DFT results

compound  system  functional  remark  EB(F 1s) − EB(F 1s of gaseous TaF5, site bonded to Ta at 1.84 Å) [eV]
Si(100)-(2×1), with one H on each dimer atom  F atom (bonded to Ta; F-Ta 1.84 Å) of intact adsorbed TaF5, coverage 0.85 per nm²  HSE06 ΔSCF on r²SCAN+rVV10 geometries  not checked against measurements  -2.00